Computed values

DFT (r2SCAN) predicts that MgNi3Zn2 (space group P4/mmm) has a resistivity times mean free path along worst axis of 13.2 ×10⁻¹⁶ Ω m².